First-principles data

At the r²SCAN+rVV10//rev-vdW-DF2 level, the reaction SiH3Cl* → SiH3* + Cl* on Ni/Si-terminated NiSi(111) precovered with 6.9 Cl per nm² (1.16 nm² cell) (remark: the same calculation in rev-vdW-DF2 missed its lab check on clean surfaces' barriers; the layer rearranges into a higher form than its reference, and a lower one may exist; the surface itself rearranges; DFT didn't follow the whole path) shows a reverse activation barrier from the separately adsorbed products of 1.62 eV.
At the HSE06 hybrid DFT level, gold substituting for hafnium in ordered Hf0.5Zr0.5O2 in Pc, monoclinic (μ_tot(q = -2) = 1 μB, μ_tot(q = -3) = 0 μB) (remark: it has rearranged away from the named sites; one vibration describes it poorly; the host also self-traps holes; such values missed their lab check) shows an emission width at 0 K (hole capture at charge -3) of 0.39 eV.
At the LAK ΔSCF on r²SCAN geometries level, an O atom (neighbours Ga at 1.87 Å (which has 5 O), Ga at 1.97 Å (4 O), In at 2.03 Å (6 O); 3.56 Å from the defect) at an O vacancy (charge 0; the missing O was bonded to 4 Ga; nearest metals Ga at 1.9 Å, Ga at 1.9 Å, Ga at 2.4 Å, Ga at 2.8 Å and Ga at 3.1 Å) in a-In-Ga-O (cation ratio In:Ga = 1:5) (remark: not checked against measurements; a learned potential made the glass; includes a lasting rearrangement of the glass) shows a core-level O 1s binding-energy shift (relative to its element's mean in the defect-free film) of -0.79 eV.
According to r2SCAN meta-GGA, an O atom (bonded to 2 In and 2 Zn; 3.94 Å from the defect) at interstitial H (charge -1; as a hydroxyl; nearest metals Zn at 2.5 Å, Zn at 2.6 Å, Zn at 2.6 Å, In at 2.7 Å and In at 2.7 Å) in a-In-Zn-O (cation ratio In:Zn = 1:2) (remark: not checked against measurements; a learned potential made the glass; it may ionize in a larger cell; metals trap two of the electrons, and in HSE06 such forms are almost never as stable as charge +1; includes a lasting rearrangement of the glass; without the cell's charged background, about 0.2 eV higher per unit of positive charge; with the core hole its sign may differ) has an initial-state O 1s binding-energy shift (relative to its element's mean in the defect-free film) of -0.06 eV and an initial-state O 1s binding-energy shift (relative to the same atom without the defect) of 0.17 eV.
At the r²SCAN+rVV10 level, bare SrO-terminated tetragonal SrTiO3(001) after adsorption of 14.9 HF per nm² (simulation cell with a 1.21 nm² cross-section parallel to the surface) (remark: a rebuilt layer, which a real surface needn't reach; from a provisional projection) shows a mean ICOHP of the intact back bonds to O before the modification (lifted surface Sr bonded to 6 F of the added atoms) of -0.68 eV and a mean ICOHP of the intact back bonds to O after the modification (lifted surface Sr bonded to 6 F of the added atoms) of -0.55 eV.
At the rev-vdW-DF2//r²SCAN+rVV10 level, the etch step (*O)SiF3 + ClF3(g) → *OClF2 + SiF4(g) (ClF3 breaking the last Si-O back bond; once the site has reacted with 2 HF) on α-cristobalite SiO2(101) with a surface fluorine density of 4.9 nm⁻² (computational cell spanning 1.63 nm² in the surface plane) (remark: not checked against measurements; other bonds change too) shows a reaction energy (from the separated reactants to the separated products) of -0.20 eV and a reaction energy (from the separated reactants to the adsorbed products, before desorption) of -0.41 eV.
According to r²SCAN ΔSCF on r²SCAN+rVV10 geometries, a C atom (in C13H17HfO; bonded to 3 H and C; 1.7 Å above the adsorbate-free surface's top heavy atom) of reacted Hf(MeCp)2Me(OMe) (split into C13H17HfO (on O) and CH3 (on Ru)) on Ru(0001)-p(2×2)-O (θ = 1/4, hcp sites) (adsorbed at a surface density of 0.57 × 10¹⁴ per cm²) (remark: its lab check passed, but had no case like this; other products may be lower) has a core-level C 1s binding energy (from the Fermi level, calibrated to one measured line) of 284.53 eV.
At the RPBE//rev-vdW-DF2 level, the reaction Rh(cod)(Cp)* → Rh(cyclo[CCH2CH2CHCHCH2CH2CH])(Cp)* + H* on Rh(211) precovered with 1.1 (Cp) per nm² (1.78 nm² cell, cod: 1,5-cyclooctadiene) shows an energy of the transition state relative to the gas-phase reactant of 2.34 eV and an energy of the transition state less that on the clean surface, both relative to the gas of 1.79 eV.